DFT results

[r2SCAN on HSE06 geometries] wurtzite ZnO, complex formed by a zinc monovacancy and aluminum replacing zinc, charge +1, spin 1, about Cs symmetry, nucleus: Zn with 4 O at 1.94 to 2.00 Å, 2.0 Å from the atom with the most spin, mean of 2 alike, the lower in isotropic coupling's size of 2 such: ⁶⁷Zn electric quadrupole coupling e²qQ/h = 13.1 MHz, ∫(ρ↑ − ρ↓) dV over the atom's Voronoi cell = 0.012 electrons
[scalar-relativistic CCSD(T)] isolated neutral Al–Zn atom pair, lowest-energy electronic solution found, vs. two non-interacting atoms (remark: not checked against measurements): interatomic potential at 0.5 Å = 769.7 eV, interatomic potential at 0.6 Å = 450.2 eV, interatomic potential at 0.7 Å = 270.6 eV, interatomic potential at 0.8 Å = 158.8 eV, interatomic potential at 0.9 Å = 95.56 eV, interatomic potential at 1 Å = 59.89 eV
[r²SCAN] C15 Al2Sc (Fd-3m) (remark: not checked against measurements): electron-phonon mass enhancement parameter λ = 0.251, transport EPC constant λ_tr = 0.265, logarithmically averaged phonon energy ħω_log = 26.4 meV
[RPBE//r2SCAN+rVV10] otherwise H-covered Ge(001)-2×1, reaction Si2H5* → SiH* + SiH4(g) (elimination from an adsorbed fragment; the group's SiH3 leaves with one of its own H atoms) at the two atoms of one dimer (Ge-Si2H5 and Ge-H), 2.56 nm² cell (remark: not checked against measurements): activation energy from the start of the reaction path = 1.75 eV, reverse barrier from the adsorbed products = -0.02 eV, ΔE‡_overall, largest rise from any state to a subsequent one, desorption step included = 1.91 eV
[LAK on r2SCAN geometries] InGaZnO4 with an amorphous structure, O atom (neighbours Ga at 1.85 Å (which has 4 O), In at 2.18 Å (6 O), In at 2.26 Å (6 O), In at 2.64 Å (4 O); 2.97 Å from the defect) at an O vacancy (charge +1; the missing O was bonded to 2 In and 1 Ga; nearest metals In at 1.9 Å, In at 2.0 Å, Ga at 2.6 Å, Ga at 2.7 Å and In at 3.5 Å) (remark: not checked against measurements; a learned potential made the glass): ¹⁷O isotropic hyperfine coupling constant = -39.4 MHz, ¹⁷O hyperfine coupling A_xx (smallest-magnitude principal value) = -32.1 MHz, ¹⁷O HFC tensor principal value of intermediate magnitude = -32.4 MHz, largest-magnitude principal value of the ¹⁷O hyperfine tensor = -53.6 MHz
[r2SCAN+rVV10] a shorted capacitor of wurtzite Ga0.67Sc0.33N (0001) between Pt(111) electrodes, 8 cation planes thick, ordered alloy with zigzag chains of the rarer cation, fcc Pt strained to fit the film, abrupt single-domain model, at the interface that the polarization points away from (remark: not checked against measurements): areal number density of film N to electrode Pt contacts = 10.6 per nm², shortest N(film)–Pt(electrode) distance = 2.07 angstrom, mean interfacial bond length between film N and electrode Pt = 2.09 angstrom, areal number density of film Sc to electrode Pt contacts = 14.1 per nm², shortest Sc(film)–Pt(electrode) distance = 2.67 angstrom, mean interfacial bond length between film Sc and electrode Pt = 3.32 angstrom
[r2SCAN+rVV10] barium-doped ZrO2 in the polar Pca2_1 phase, Ba on 3.12% of cation sites with compensating V_O on 1.56% of O sites, (001) film with ε_xx = ε_yy = -3% in the film plane, one quasirandom Zr31BaO63 supercell, monodomain, index 1 for the long axis, index 3 for the polarization direction relative to fluorite: clamped-ion elastic modulus C33 = 424 GPa
[CCSD(T)//ωB97X-D3(BJ)] gas-phase dissociative electron attachment e⁻ + dmap → (CH3)2NCH2CHCH3⁻ + O, parent molecule: 1-dimethylamino-2-propoxyl radical (remark: not checked against measurements): minimum energy thermochemically required for the reaction at 0 K = 3.84 eV
[PBEsol ΔSCF on r2SCAN+rVV10 geometries] Ru(0001) slab with an ordered (2×2) overlayer of O adatoms in threefold hcp positions (¼ monolayer), F atom (in a molecule with no bond to the surface; bonded to Cl; F-Cl 1.70 Å) of intact adsorbed ClF3, areal coverage of 0.99 per square nanometer (remark: not checked against measurements; partly dissociated, with a bond stretched by over 18%; at best metastable, as a reacted form is lower; a charge-transfer final state, so the main line may lie higher): F 1s XPS chemical shift from F in the 1.61 Å F–Cl bond of gas-phase ClF3 (work function of the adsorbate-free surface added) = -6.17 eV
[RPBE + Boltzmann transport] L12 TaRh3 (Pm-3m) (remark: the same calculation in r2SCAN missed its lab check): resistivity due to electron-phonon scattering at 295 K = 9.40 micro-ohm cm, resistivity due to electron-phonon scattering at 373 K = 12.2 micro-ohm cm, resistivity due to electron-phonon scattering at 673 K = 22.6 micro-ohm cm
[HSE06] Se-site I in free-standing 2H-WSe2 single layer (remark: such values missed their lab check): donor level (0/+1) above E_v = 1.29 eV, donor level (0/+1) below E_c = 0.79 eV, CTL (+1/0) w.r.t. vacuum = -4.19 eV, acceptor level (-1/0) above E_v = 2.12 eV, acceptor level (-1/0) below E_c = -0.04 eV, CTL (0/-1) w.r.t. vacuum = -3.36 eV
[LC-ωPBE-D3(BJ)/SMD//B3LYP-D4 with no outer waters] aqueous conversion of [La(H2PO4)(H2O)8]²⁺ (tricapped trigonal prismatic, singlet, ligand bound by 1 phosphoryl O, protonated at phosphoryl O ×2) to [La(H2PO4)(H2O)7]²⁺ (square antiprismatic, singlet, ligand bound by 1 phosphoryl O, protonated at phosphoryl O ×2), balanced by liquid water; ligand, in any protonation state: phosphate (remark: not checked against measurements): ΔG°(25 °C) = -6.6 kJ/mol